{"compound": "C3H3N7O3", "space_group": "P-1", "method": "HSE06+D3", "lattice constant a [Å]": 5.099, "lattice parameter b [Å]": 7.761, "c-axis length [Å]": 9.415, "ρ_calc [g/cc]": 1.744, "average nearest-neighbour interatomic distance [Å]": 1.192, "shortest bond length from H to its first coordination sphere [Å]": 1.026}
{"compound": "LiMn3C", "space_group": "Pm-3m", "method": "PBEsol+SOC", "theoretical band gap [eV]": 0.00}